DFT results

When RhMgTe in No. 216 is calculated with linear response in r2SCAN, the EPC constant λ is 0.46.